Simulation summary

Task: estimate the r2SCAN+rVV10 result for Rb2LiCdBr5 (Cmc21).
Answer: conduction-band density-of-states effective mass 0.44 mₑ, conduction band effective density of states N_c at 300 K 7.3e+18 per cm³, energy difference between the first and second conduction bands 0.44 eV, m_h* 3.5 mₑ, DOS effective mass m*_DOS (holes) 5.8 mₑ and effective valence band density of states (300 K) 3.5e+20 per cm³

Task: estimate the r2SCAN+rVV10 result for C24H22CuN4O4 (P-1, no. 2).
Answer: conduction-band density-of-states effective mass 15 mₑ, conduction band effective density of states N_c at 300 K 1.5e+21 per cm³, separation between the lowest conduction band and the next one of the same spin 1.22 eV, separation between E_c↑ and E_c↓ 1.19 eV, m_h* 4.0 mₑ and DOS effective mass m*_DOS (holes) 2.9 mₑ